r²SCAN run on Au3Sn4 (#12) finished: stiffness coefficient c11 = 101 GPa, stiffness coefficient c12 = 75.0 GPa, stiffness coefficient c13 = 59.9 GPa, stiffness coefficient c22 = 101 GPa, stiffness coefficient c23 = 59.9 GPa, stiffness coefficient c33 = 128 GPa
r²SCAN+rVV10 run on C11H4F3NS (#2) finished: E_f = -0.27 eV/atom